Calculated properties

Hf4Fe5Al (P4/mmm) was studied in DFT (r2SCAN), where its plasma energy ħω_p equals 3.11 eV, its rms Fermi velocity ⟨v_F²⟩^(1/2) equals 4.44 ×10⁵ m/s, its bulk resistivity × electron mean free path equals 24.4 ×10⁻¹⁶ Ω m², its lowest plasma frequency ωp equals 1.25 eV, its maximum plasma energy ħω_p equals 3.71 eV and its resistivity × MFP along the best axis equals 17.6 ×10⁻¹⁶ Ω m².

Within DFT (r2SCAN), Zr8Ti (I4/mmm) is found to have a plasma energy ħω_p of 4.87 eV, an rms Fermi velocity ⟨v_F²⟩^(1/2) of 3.78 ×10⁵ m/s, a bulk resistivity × electron mean free path of 8.42 ×10⁻¹⁶ Ω m², a lowest plasma frequency ωp of 4.84 eV, a maximum plasma energy ħω_p of 4.95 eV and a resistivity × MFP along the best axis of 7.93 ×10⁻¹⁶ Ω m².

Within DFT (r2SCAN), Ca2IrPtGe4 (Amm2) is found to have a plasma energy ħω_p of 4.65 eV, an rms Fermi velocity ⟨v_F²⟩^(1/2) of 6.87 ×10⁵ m/s, a bulk resistivity × electron mean free path of 16.1 ×10⁻¹⁶ Ω m², a lowest plasma frequency ωp of 4.07 eV, a maximum plasma energy ħω_p of 5.08 eV and a resistivity × MFP along the best axis of 14.0 ×10⁻¹⁶ Ω m².

PrYbSe3 (Cmcm) was studied in r²SCAN+rVV10, where its plasma energy ħω_p equals 0.62 eV, its rms Fermi velocity ⟨v_F²⟩^(1/2) equals 1.37 ×10⁵ m/s, its bulk resistivity × electron mean free path equals 252 ×10⁻¹⁶ Ω m², its lowest plasma frequency ωp equals 0.46 eV, its maximum plasma energy ħω_p equals 0.77 eV and its resistivity × MFP along the best axis equals 193 ×10⁻¹⁶ Ω m².

Within DFT (r2SCAN), AgAuZn2 (P4/mmm) is found to have a plasma energy ħω_p of 9.14 eV, an rms Fermi velocity ⟨v_F²⟩^(1/2) of 14.7 ×10⁵ m/s, a bulk resistivity × electron mean free path of 8.81 ×10⁻¹⁶ Ω m², a lowest plasma frequency ωp of 8.86 eV, a maximum plasma energy ħω_p of 9.28 eV and a resistivity × MFP along the best axis of 8.48 ×10⁻¹⁶ Ω m².

Within DFT (r2SCAN), Zr3NiIrCuAl3 (P-6) is found to have a plasma energy ħω_p of 3.01 eV, an rms Fermi velocity ⟨v_F²⟩^(1/2) of 4.53 ×10⁵ m/s, a bulk resistivity × electron mean free path of 25.9 ×10⁻¹⁶ Ω m², a lowest plasma frequency ωp of 0.92 eV, a maximum plasma energy ħω_p of 5.05 eV and a resistivity × MFP along the best axis of 9.35 ×10⁻¹⁶ Ω m².

Y2Zn3 (Fdd2) was studied in DFT (r2SCAN), where its plasma energy ħω_p equals 2.58 eV, its rms Fermi velocity ⟨v_F²⟩^(1/2) equals 2.46 ×10⁵ m/s, its bulk resistivity × electron mean free path equals 20.4 ×10⁻¹⁶ Ω m², its lowest plasma frequency ωp equals 2.25 eV, its maximum plasma energy ħω_p equals 2.87 eV and its resistivity × MFP along the best axis equals 17.3 ×10⁻¹⁶ Ω m².

Within DFT (r2SCAN), Co3Ni3Ir (P6_3/m) is found to have a plasma energy ħω_p of 3.71 eV, an rms Fermi velocity ⟨v_F²⟩^(1/2) of 2.59 ×10⁵ m/s, a bulk resistivity × electron mean free path of 13.2 ×10⁻¹⁶ Ω m², a lowest plasma frequency ωp of 3.45 eV, a maximum plasma energy ħω_p of 4.18 eV and a resistivity × MFP along the best axis of 11.0 ×10⁻¹⁶ Ω m².

Within DFT (r2SCAN), SrTl2 (P6_3/mmc) is found to have a plasma energy ħω_p of 2.58 eV, an rms Fermi velocity ⟨v_F²⟩^(1/2) of 6.14 ×10⁵ m/s, a bulk resistivity × electron mean free path of 47.8 ×10⁻¹⁶ Ω m², a lowest plasma frequency ωp of 2.45 eV, a maximum plasma energy ħω_p of 2.65 eV and a resistivity × MFP along the best axis of 47.3 ×10⁻¹⁶ Ω m².

Zr3Ir2Sn3 (P-62m) was studied in DFT (r2SCAN), where its plasma energy ħω_p equals 3.62 eV, its rms Fermi velocity ⟨v_F²⟩^(1/2) equals 4.19 ×10⁵ m/s, its bulk resistivity × electron mean free path equals 17.0 ×10⁻¹⁶ Ω m², its lowest plasma frequency ωp equals 3.59 eV, its maximum plasma energy ħω_p equals 3.69 eV and its resistivity × MFP along the best axis equals 16.6 ×10⁻¹⁶ Ω m².

Within DFT (r2SCAN), CaNi4P2 (R-3m) is found to have a plasma energy ħω_p of 4.57 eV, an rms Fermi velocity ⟨v_F²⟩^(1/2) of 4.58 ×10⁵ m/s, a bulk resistivity × electron mean free path of 11.9 ×10⁻¹⁶ Ω m², a lowest plasma frequency ωp of 1.44 eV, a maximum plasma energy ħω_p of 5.50 eV and a resistivity × MFP along the best axis of 8.42 ×10⁻¹⁶ Ω m².

SrPt4Bi12 (Im-3) was studied in r²SCAN+rVV10, where its plasma energy ħω_p equals 3.56 eV, its rms Fermi velocity ⟨v_F²⟩^(1/2) equals 5.49 ×10⁵ m/s and its bulk resistivity × electron mean free path equals 23.4 ×10⁻¹⁶ Ω m².

Within DFT (r2SCAN), Sr2PdZnGa2 (Ibam) is found to have a plasma energy ħω_p of 3.16 eV, an rms Fermi velocity ⟨v_F²⟩^(1/2) of 3.89 ×10⁵ m/s, a bulk resistivity × electron mean free path of 21.0 ×10⁻¹⁶ Ω m², a lowest plasma frequency ωp of 2.18 eV, a maximum plasma energy ħω_p of 3.65 eV and a resistivity × MFP along the best axis of 16.3 ×10⁻¹⁶ Ω m².

Within DFT (r2SCAN), ErCoGa (Pnma) is found to have a plasma energy ħω_p of 2.43 eV, an rms Fermi velocity ⟨v_F²⟩^(1/2) of 2.56 ×10⁵ m/s, a bulk resistivity × electron mean free path of 23.1 ×10⁻¹⁶ Ω m², a lowest plasma frequency ωp of 1.84 eV, a maximum plasma energy ħω_p of 2.94 eV and a resistivity × MFP along the best axis of 16.6 ×10⁻¹⁶ Ω m².

Zn13Al16 (I-43m) was studied in DFT (r2SCAN), where its plasma energy ħω_p equals 5.56 eV, its rms Fermi velocity ⟨v_F²⟩^(1/2) equals 7.46 ×10⁵ m/s and its bulk resistivity × electron mean free path equals 13.5 ×10⁻¹⁶ Ω m².

Within DFT (r2SCAN), CsMn(CN)3 (Fm-3m) is found to have a plasma energy ħω_p of 1.77 eV, an rms Fermi velocity ⟨v_F²⟩^(1/2) of 3.20 ×10⁵ m/s, a bulk resistivity × electron mean free path of 54.6 ×10⁻¹⁶ Ω m² and a current spin polarization of -100 %.

Within DFT (r2SCAN), TiTaGaC (P6_3mc) is found to have a plasma energy ħω_p of 3.71 eV, an rms Fermi velocity ⟨v_F²⟩^(1/2) of 5.17 ×10⁵ m/s, a bulk resistivity × electron mean free path of 19.7 ×10⁻¹⁶ Ω m², a lowest plasma frequency ωp of 3.63 eV, a maximum plasma energy ħω_p of 3.86 eV and a resistivity × MFP along the best axis of 16.8 ×10⁻¹⁶ Ω m².

HfTi2B6 (P6/mmm) was studied in DFT (r2SCAN), where its plasma energy ħω_p equals 3.92 eV, its rms Fermi velocity ⟨v_F²⟩^(1/2) equals 6.91 ×10⁵ m/s, its bulk resistivity × electron mean free path equals 23.1 ×10⁻¹⁶ Ω m², its lowest plasma frequency ωp equals 3.77 eV, its maximum plasma energy ħω_p equals 3.99 eV and its resistivity × MFP along the best axis equals 21.8 ×10⁻¹⁶ Ω m².

La2ScZrP4 (P2/m) was studied in DFT (r2SCAN), where its plasma energy ħω_p equals 3.83 eV, its rms Fermi velocity ⟨v_F²⟩^(1/2) equals 7.51 ×10⁵ m/s, its bulk resistivity × electron mean free path equals 25.4 ×10⁻¹⁶ Ω m², its lowest plasma frequency ωp equals 3.73 eV, its maximum plasma energy ħω_p equals 3.92 eV and its resistivity × MFP along the best axis equals 24.7 ×10⁻¹⁶ Ω m².

Ca2Zn3 (Cmcm) was studied in DFT (r2SCAN), where its plasma energy ħω_p equals 4.71 eV, its rms Fermi velocity ⟨v_F²⟩^(1/2) equals 5.30 ×10⁵ m/s, its bulk resistivity × electron mean free path equals 13.0 ×10⁻¹⁶ Ω m², its lowest plasma frequency ωp equals 3.82 eV, its maximum plasma energy ħω_p equals 5.40 eV and its resistivity × MFP along the best axis equals 9.89 ×10⁻¹⁶ Ω m².

Mg2FeIr5Si2 (P4/mbm) was studied in DFT (r2SCAN), where its plasma energy ħω_p equals 3.83 eV, its rms Fermi velocity ⟨v_F²⟩^(1/2) equals 5.79 ×10⁵ m/s, its bulk resistivity × electron mean free path equals 20.6 ×10⁻¹⁶ Ω m², its lowest plasma frequency ωp equals 2.21 eV, its maximum plasma energy ħω_p equals 5.84 eV and its resistivity × MFP along the best axis equals 9.15 ×10⁻¹⁶ Ω m².

Within r²SCAN+rVV10, Y2AgSb4 (P-4m2) is found to have a plasma energy ħω_p of 5.25 eV, an rms Fermi velocity ⟨v_F²⟩^(1/2) of 8.50 ×10⁵ m/s, a bulk resistivity × electron mean free path of 16.9 ×10⁻¹⁶ Ω m², a lowest plasma frequency ωp of 2.81 eV, a maximum plasma energy ħω_p of 6.11 eV and a resistivity × MFP along the best axis of 13.1 ×10⁻¹⁶ Ω m².

Ni7SnAs2 (I4/mmm) was studied in DFT (r2SCAN), where its plasma energy ħω_p equals 3.78 eV, its rms Fermi velocity ⟨v_F²⟩^(1/2) equals 3.74 ×10⁵ m/s, its bulk resistivity × electron mean free path equals 14.1 ×10⁻¹⁶ Ω m², its lowest plasma frequency ωp equals 2.74 eV, its maximum plasma energy ħω_p equals 4.20 eV and its resistivity × MFP along the best axis equals 11.3 ×10⁻¹⁶ Ω m².

Fe5Ni4 (I4/mmm) was studied in DFT (r2SCAN), where its plasma energy ħω_p equals 6.14 eV, its rms Fermi velocity ⟨v_F²⟩^(1/2) equals 6.42 ×10⁵ m/s, its bulk resistivity × electron mean free path equals 11.0 ×10⁻¹⁶ Ω m², its lowest plasma frequency ωp equals 6.14 eV, its maximum plasma energy ħω_p equals 6.15 eV and its resistivity × MFP along the best axis equals 10.9 ×10⁻¹⁶ Ω m².